Relaxed structures from a DFT study of Zn on Al's site at the As core of the 30° Shockley partial in AlAs (F-43m)

They can include metastable forms and reference structures, such as a clean host or a free molecule. Learned potentials proposed many of the starting structures, and made any amorphous part.

The defect in the dipole's cell (Al287As288Zn, charge -2, net moment 1 μB), relaxed in r2SCAN:
576
Lattice="21.4726 -19.6914 0.9582 20.3661 19.6914 -0.876 0 0 16.0645" pbc="T T T"
As 12.511 9.417 -0.382
Al 14.847 10.226 -0.258
Al 28.773 10.242 -0.309
As 17.213 6.135 -0.212
As 24.187 6.132 -0.177
Al 19.535 6.947 -0.177
Al 26.498 6.949 -0.231
As 19.513 9.407 -0.188
As 26.467 9.404 -0.232
Al 21.833 10.224 -0.181
As 14.875 12.692 -0.229
Al 17.208 13.507 -0.152
Al 24.153 13.502 -0.17
Al 24.254 3.676 -0.122
As 21.836 12.682 -0.142
As 17.27 15.968 -0.061
As 24.173 15.959 -0.089
Al 15.204 0.391 0.031
Al 19.603 16.804 -0.035
As 12.98 -0.478 0.088
Al 26.906 -2.862 0.22
Al 13.026 -2.903 0.282
As 29.341 -6.949 0.38
As 31.691 -3.596 0.368
Al 10.751 -6.297 0.468
Al 31.67 -6.082 0.47
As 10.787 -3.894 0.476
As 8.406 -7.013 0.601
Al 6.112 -2.897 0.725
Al 34.046 -2.819 0.827
As 6.132 -0.43 0.9
Al 3.902 0.442 0.979
As 41.257 -0.423 1.073
Al 38.966 0.411 1.134
As 34.21 -0.375 1.227
As 4.233 2.888 1.214
Al 6.607 3.673 1.281
As 6.654 6.142 1.378
Al 34.544 3.75 1.479
As 34.586 6.198 1.516
Al 9.002 6.933 1.545
As 11.436 2.805 1.64
As 32.235 3.022 1.636
Al 11.346 10.264 1.603
As 13.703 6.131 1.697
Al 29.955 7.011 1.66
As 29.94 9.453 1.68
As 9.59 -0.62 1.775
Al 13.755 3.662 1.763
Al 27.722 3.684 1.827
As 20.708 6.133 1.838
As 27.663 6.144 1.771
Al 16.031 6.946 1.782
Al 23.024 6.949 1.831
As 16.02 9.411 1.762
As 22.995 9.406 1.823
Al 18.348 10.226 1.819
Al 25.31 10.223 1.785
As 25.304 12.677 1.82
As 30.079 -0.428 1.918
As 18.458 2.86 1.879
As 25.419 2.859 1.891
Al 20.771 3.675 1.896
As 18.364 12.687 1.857
Al 20.688 13.509 1.876
Al 23.058 16.805 1.944
As 23.257 -0.421 2.035
Al 11.804 0.377 2.007
Al 18.619 0.406 2.042
Al 25.56 0.403 2.001
As 20.736 15.968 1.964
As 16.333 -0.419 2.077
As 18.753 -16.817 2.211
Al 21.07 -15.986 2.174
As 21.142 -13.525 2.249
Al 21.138 -6.148 2.248
As 21.081 -3.692 2.176
Al 16.441 -2.874 2.202
Al 23.395 -2.876 2.179
Al 16.528 -12.689 2.309
Al 23.468 -12.708 2.257
As 16.532 -10.236 2.333
As 23.491 -10.245 2.282
Al 18.845 -9.42 2.286
Al 25.82 -9.433 2.326
As 18.824 -6.964 2.266
As 25.812 -6.97 2.295
Al 14.19 -6.172 2.347
As 14.154 -3.725 2.298
As 28.097 -3.688 2.269
Al 30.42 -2.83 2.305
Al 32.211 0.67 2.303
Al 28.14 -6.147 2.364
Al 9.58 -3.014 2.405
As 30.494 -10.275 2.464
Al 11.9 -9.458 2.462
As 11.892 -7.021 2.488
As 32.839 -6.945 2.51
Al 7.249 -6.197 2.623
Al 35.183 -6.16 2.727
As 7.26 -3.752 2.685
As 35.238 -3.698 2.816
Al 7.506 0.391 2.782
Al 37.593 -2.887 2.914
As 2.81 -0.422 2.984
Al 0.531 0.42 3.039
As 37.811 -0.432 3.122
Al 35.513 0.373 3.22
As 7.822 2.816 3.278
As 35.662 2.855 3.448
Al 33.433 7.001 3.545
Al 10.202 3.582 3.589
As 10.18 6.075 3.579
As 12.512 9.416 3.635
Al 31.142 3.827 3.677
As 31.102 6.259 3.665
Al 12.51 6.934 3.683
Al 28.782 10.254 3.704
As 14.949 2.854 3.815
As 28.887 2.861 3.824
As 17.213 6.133 3.805
As 24.192 6.137 3.837
Al 19.536 6.947 3.84
Al 26.502 6.962 3.783
As 19.517 9.408 3.828
As 26.473 9.417 3.783
Al 14.846 10.231 3.759
Al 21.838 10.228 3.836
As 14.868 12.699 3.789
Al 24.169 13.514 3.845
As 21.947 2.858 3.914
Al 17.272 3.671 3.87
Al 24.253 3.679 3.891
As 21.849 12.689 3.872
Al 17.203 13.51 3.868
As 24.218 15.975 3.92
As 26.689 -0.42 4.043
Al 15.111 0.399 4.045
Al 22.092 0.402 4.032
Al 28.992 0.383 3.962
As 17.258 15.97 3.965
Al 19.592 16.803 3.986
As 12.805 -0.436 4.123
As 19.798 -0.419 4.052
As 22.216 -16.809 4.176
Al 17.598 -15.995 4.234
Al 24.553 -15.984 4.187
As 17.609 -3.696 4.212
As 24.576 -3.697 4.21
Al 19.911 -2.874 4.177
Al 26.896 -2.868 4.244
As 17.668 -13.53 4.302
As 24.626 -13.522 4.268
Al 19.984 -12.706 4.265
Al 26.966 -12.715 4.334
As 20.002 -10.245 4.291
As 26.996 -10.245 4.347
Al 22.323 -9.427 4.287
As 15.357 -6.978 4.346
As 22.307 -6.968 4.265
Al 24.631 -6.154 4.289
Al 17.661 -6.15 4.277
Al 12.967 -2.888 4.282
As 13.069 -10.251 4.448
Al 15.376 -9.427 4.355
Al 29.332 -9.426 4.449
As 29.344 -6.946 4.396
As 31.705 -3.588 4.38
Al 10.709 -6.163 4.48
Al 31.675 -6.079 4.485
As 10.671 -3.702 4.483
As 8.402 -6.991 4.617
Al 6.177 -2.885 4.737
Al 34.083 -2.851 4.83
As 6.379 -0.422 4.839
Al 4.068 0.413 4.948
Al 32.28 0.669 4.892
As 41.207 -0.423 5.108
Al 38.915 0.412 5.173
As 4.262 2.873 5.219
As 34.417 -0.443 5.263
Al 6.627 3.659 5.287
As 6.665 6.132 5.38
Al 34.566 3.756 5.48
As 34.594 6.202 5.534
Al 9.01 6.924 5.558
Al 11.346 10.263 5.619
As 11.414 2.806 5.678
As 32.278 3 5.656
As 13.7 6.126 5.719
Al 29.95 7.025 5.69
As 29.937 9.465 5.702
Al 13.744 3.655 5.796
Al 27.713 3.69 5.816
As 27.659 6.15 5.784
Al 16.03 6.944 5.799
Al 23.025 6.949 5.846
As 16.021 9.409 5.776
As 22.995 9.406 5.84
Al 18.349 10.225 5.834
Al 25.31 10.224 5.803
As 25.303 12.677 5.841
As 18.461 2.861 5.898
As 25.412 2.861 5.904
Al 20.775 3.675 5.913
As 20.709 6.133 5.855
As 18.37 12.686 5.869
Al 20.694 13.511 5.889
Al 23.077 16.811 5.948
As 30.274 -0.362 5.961
Al 18.614 0.405 6.034
Al 25.529 0.404 6.032
As 20.751 15.971 5.971
As 16.321 -0.419 6.051
As 23.236 -0.424 6.062
Al 11.652 0.378 6.138
As 18.741 -16.816 6.229
Al 21.063 -15.986 6.193
As 21.078 -3.693 6.2
Al 16.429 -2.873 6.205
Al 23.391 -2.877 6.2
As 21.139 -13.524 6.266
Al 16.534 -12.687 6.326
Al 23.465 -12.702 6.275
As 23.493 -10.24 6.298
Al 18.847 -9.419 6.305
Al 25.823 -9.426 6.343
As 18.823 -6.964 6.289
As 25.821 -6.961 6.311
Al 21.137 -6.149 6.268
As 14.134 -3.707 6.287
As 28.122 -3.666 6.281
Al 30.45 -2.793 6.317
As 16.535 -10.234 6.355
Al 14.182 -6.159 6.35
Al 28.15 -6.132 6.379
As 30.497 -10.282 6.477
Al 11.895 -9.441 6.457
As 11.882 -7 6.458
As 32.836 -6.946 6.527
Al 7.246 -6.192 6.649
Al 9.559 -2.965 6.579
As 7.25 -3.753 6.73
Al 35.179 -6.159 6.753
As 35.226 -3.697 6.858
Al 37.578 -2.88 6.941
As 9.593 -0.587 6.931
As 2.869 -0.414 6.939
Al 0.576 0.417 7.015
Al 7.432 0.41 6.952
As 37.762 -0.421 7.18
Al 35.464 0.434 7.307
As 7.791 2.847 7.313
As 35.662 2.892 7.475
Al 10.182 3.582 7.631
As 10.176 6.077 7.6
Al 33.427 7.009 7.558
Al 31.12 3.764 7.667
As 31.111 6.214 7.67
Al 12.506 6.935 7.704
As 12.513 9.417 7.651
Al 28.773 10.255 7.723
As 14.96 2.855 7.835
As 28.853 2.886 7.83
As 17.216 6.139 7.822
Al 26.499 6.954 7.802
As 19.516 9.41 7.845
As 26.469 9.409 7.801
Al 14.849 10.227 7.775
As 14.877 12.692 7.803
Al 29.027 0.436 7.913
As 21.946 2.857 7.935
Al 17.274 3.679 7.888
Al 24.254 3.677 7.91
As 24.188 6.134 7.856
Al 19.538 6.95 7.857
Al 21.837 10.228 7.852
As 21.843 12.688 7.89
Al 17.211 13.509 7.88
Al 24.161 13.513 7.862
As 24.195 15.97 7.94
As 26.727 -0.411 8.03
As 17.276 15.969 7.971
Al 19.612 16.805 7.996
As 12.931 -0.437 8.114
As 19.765 -0.416 8.07
Al 15.19 0.4 8.063
Al 22.068 0.4 8.054
As 22.227 -16.811 8.182
Al 24.566 -15.99 8.192
As 17.589 -3.69 8.226
As 24.585 -3.691 8.224
Al 19.895 -2.872 8.192
Al 17.606 -15.988 8.258
As 17.672 -13.526 8.321
As 24.632 -13.526 8.276
Al 19.987 -12.704 8.284
Al 26.973 -12.725 8.342
As 20.007 -10.244 8.308
Al 22.326 -9.426 8.305
As 22.313 -6.966 8.281
Al 24.636 -6.15 8.304
Al 17.649 -6.145 8.293
Al 12.983 -2.892 8.305
Al 26.907 -2.861 8.253
As 26.998 -10.253 8.359
Al 15.365 -9.42 8.369
As 15.339 -6.967 8.359
As 29.341 -6.95 8.41
As 31.691 -3.597 8.4
As 13.051 -10.231 8.462
Al 29.332 -9.429 8.46
Al 10.743 -6.247 8.507
Al 31.67 -6.083 8.502
As 10.739 -3.839 8.518
As 8.406 -6.999 8.635
Al 6.14 -2.869 8.763
Al 34.046 -2.82 8.859
As 6.217 -0.405 8.926
Al 3.963 0.429 8.996
As 41.272 -0.423 9.105
Al 38.977 0.41 9.166
As 4.241 2.884 9.243
As 34.209 -0.376 9.26
Al 6.612 3.67 9.318
As 6.658 6.142 9.405
Al 34.544 3.751 9.51
As 34.586 6.199 9.546
Al 9.005 6.934 9.575
Al 11.346 10.265 9.636
As 11.427 2.804 9.694
As 32.236 3.022 9.667
As 13.702 6.131 9.735
Al 29.955 7.016 9.691
As 29.939 9.459 9.711
Al 13.744 3.66 9.812
As 27.663 6.146 9.803
Al 16.03 6.947 9.817
As 16.022 9.412 9.795
Al 25.309 10.225 9.818
As 30.079 -0.428 9.949
As 18.455 2.861 9.917
As 25.42 2.86 9.923
Al 20.769 3.675 9.931
Al 27.722 3.686 9.859
As 20.707 6.133 9.872
Al 23.023 6.949 9.864
As 22.994 9.406 9.856
Al 18.349 10.227 9.851
As 18.367 12.689 9.889
As 25.303 12.678 9.854
Al 20.692 13.512 9.908
As 9.545 -0.591 10.019
Al 25.559 0.403 10.033
As 20.746 15.971 9.996
Al 23.072 16.809 9.973
As 16.308 -0.413 10.112
As 23.256 -0.421 10.066
Al 11.739 0.364 10.105
Al 18.6 0.405 10.071
As 18.758 -16.818 10.243
Al 21.076 -15.989 10.205
As 21.08 -3.691 10.208
Al 16.421 -2.868 10.232
Al 23.394 -2.876 10.211
As 21.145 -13.527 10.281
Al 16.528 -12.688 10.341
Al 23.471 -12.71 10.289
As 23.493 -10.247 10.314
Al 18.845 -9.419 10.317
As 18.823 -6.964 10.298
As 25.813 -6.972 10.326
Al 21.138 -6.148 10.28
As 14.128 -3.703 10.324
As 28.098 -3.689 10.301
Al 30.42 -2.83 10.337
Al 32.211 0.67 10.335
As 16.532 -10.235 10.364
Al 25.822 -9.435 10.357
Al 14.177 -6.151 10.376
Al 28.141 -6.148 10.395
As 30.495 -10.274 10.492
Al 11.894 -9.434 10.497
As 11.877 -6.992 10.529
As 32.84 -6.944 10.542
Al 9.563 -2.948 10.501
Al 7.246 -6.189 10.659
As 7.257 -3.751 10.728
Al 35.184 -6.159 10.759
As 35.24 -3.697 10.848
Al 37.595 -2.887 10.945
Al 7.535 0.399 10.905
As 2.849 -0.418 11.009
Al 0.56 0.417 11.066
As 37.814 -0.431 11.151
Al 35.515 0.373 11.25
As 7.811 2.84 11.324
As 35.663 2.855 11.478
As 10.176 6.087 11.608
Al 33.432 7.002 11.573
Al 10.197 3.592 11.651
Al 31.142 3.827 11.708
As 31.102 6.26 11.696
Al 12.506 6.937 11.72
As 12.513 9.419 11.667
Al 28.782 10.255 11.737
As 17.21 6.131 11.839
Al 26.502 6.962 11.815
As 26.473 9.417 11.815
Al 14.846 10.232 11.792
As 14.869 12.7 11.821
As 14.939 2.849 11.855
As 21.946 2.858 11.947
As 28.887 2.861 11.856
Al 17.258 3.668 11.907
Al 24.252 3.678 11.924
As 24.191 6.136 11.869
Al 19.532 6.946 11.873
As 19.515 9.407 11.861
Al 21.836 10.227 11.868
As 21.847 12.688 11.906
Al 17.203 13.51 11.899
Al 24.166 13.513 11.878
Al 28.992 0.383 11.994
As 17.26 15.971 11.996
As 24.212 15.974 11.959
Al 19.593 16.804 12.015
As 19.792 -0.418 12.077
As 26.689 -0.421 12.074
Al 15.068 0.386 12.09
Al 22.087 0.401 12.061
As 22.222 -16.811 12.207
Al 24.559 -15.988 12.215
As 17.603 -3.694 12.237
As 24.576 -3.697 12.241
Al 19.905 -2.873 12.205
As 12.777 -0.416 12.2
Al 17.6 -15.995 12.264
As 17.67 -13.53 12.333
As 24.63 -13.524 12.299
Al 19.985 -12.707 12.296
As 20.003 -10.245 12.322
Al 22.324 -9.428 12.318
As 22.308 -6.968 12.296
Al 24.632 -6.155 12.32
Al 17.658 -6.147 12.306
Al 26.896 -2.868 12.275
Al 12.956 -2.844 12.321
Al 26.97 -12.716 12.363
As 26.998 -10.245 12.378
Al 15.375 -9.421 12.383
As 15.353 -6.972 12.369
As 29.345 -6.946 12.427
As 31.705 -3.588 12.412
As 13.069 -10.25 12.472
Al 29.334 -9.426 12.479
Al 10.702 -6.136 12.537
Al 31.675 -6.078 12.516
As 8.402 -6.991 12.65
As 10.658 -3.672 12.569
Al 6.173 -2.893 12.776
Al 34.084 -2.851 12.861
As 6.372 -0.43 12.923
Al 32.28 0.669 12.923
Al 4.067 0.414 13.007
As 41.213 -0.422 13.129
Al 38.919 0.412 13.2
As 34.417 -0.443 13.293
As 4.257 2.875 13.256
Al 6.617 3.671 13.321
As 6.662 6.142 13.418
Al 34.567 3.754 13.509
As 34.594 6.201 13.561
Al 9.01 6.932 13.589
As 11.38 2.781 13.7
As 32.278 3 13.687
Al 29.949 7.021 13.721
As 29.938 9.46 13.733
Al 11.346 10.266 13.651
Al 13.692 3.638 13.819
Al 27.712 3.688 13.848
As 13.695 6.118 13.75
As 27.658 6.148 13.816
Al 16.022 6.941 13.831
As 16.019 9.407 13.809
Al 25.307 10.217 13.835
As 18.46 2.859 13.929
As 25.412 2.86 13.936
Al 20.772 3.673 13.945
As 20.708 6.131 13.887
Al 23.023 6.946 13.878
As 22.992 9.402 13.872
Al 18.346 10.223 13.866
As 18.366 12.684 13.902
As 25.296 12.668 13.874
Al 20.69 13.509 13.921
As 30.274 -0.362 13.992
As 20.742 15.969 14.004
Al 23.064 16.809 13.981
As 16.328 -0.42 14.079
As 23.234 -0.425 14.091
Al 18.614 0.403 14.064
Al 25.528 0.402 14.062
Al 21.064 -15.987 14.222
As 21.077 -3.693 14.228
Al 16.429 -2.872 14.235
Al 23.39 -2.878 14.23
As 18.743 -16.816 14.26
As 21.14 -13.525 14.297
Al 23.466 -12.703 14.305
As 23.493 -10.24 14.33
Al 18.846 -9.419 14.335
As 18.822 -6.964 14.317
As 25.821 -6.962 14.342
Al 21.137 -6.149 14.298
As 14.139 -3.712 14.308
As 28.122 -3.667 14.313
Al 30.45 -2.793 14.349
Zn 11.649 0.378 14.26
Al 16.534 -12.686 14.355
As 16.534 -10.233 14.383
Al 25.824 -9.427 14.375
Al 14.187 -6.158 14.379
Al 28.151 -6.133 14.41
As 30.496 -10.276 14.51
Al 11.899 -9.454 14.485
As 11.891 -7.018 14.484
As 32.836 -6.944 14.559
Al 7.24 -6.211 14.68
Al 9.539 -2.975 14.687
Al 35.179 -6.158 14.785
As 7.235 -3.774 14.77
As 35.226 -3.696 14.89
Al 37.578 -2.879 14.972
As 2.844 -0.415 14.978
Al 0.557 0.419 15.048
Al 7.369 0.406 15.043
As 37.762 -0.42 15.207
As 9.547 -0.59 15.312
Al 35.464 0.435 15.336
As 7.776 2.845 15.347
As 35.661 2.893 15.507
Al 10.18 3.59 15.626
As 10.168 6.085 15.636
Al 33.429 7 15.588
Al 31.12 3.762 15.699
As 31.112 6.211 15.702
Al 12.501 6.934 15.729
Al 29.026 0.435 15.945
As 14.952 2.846 15.853
As 28.852 2.885 15.862
Al 17.264 3.674 15.914
As 21.946 2.855 15.965
As 19.771 -0.417 16.1
As 26.726 -0.411 16.062
Al 22.071 0.399 16.086
As 22.221 -16.81 16.217
Al 24.559 -15.986 16.224
Al 19.899 -2.872 16.223
Al 17.605 -15.987 16.288
As 24.629 -13.523 16.309
Al 19.986 -12.703 16.314
As 20.006 -10.243 16.339
Al 22.326 -9.425 16.336
As 22.312 -6.966 16.312
Al 24.635 -6.15 16.335
Al 17.652 -6.147 16.324
As 17.595 -3.693 16.255
As 24.584 -3.691 16.255
As 17.671 -13.524 16.352
Al 26.97 -12.721 16.377
As 26.997 -10.25 16.394
Al 15.367 -9.424 16.399
As 15.344 -6.972 16.387
As 13.056 -10.243 16.49
Al 29.331 -9.429 16.495
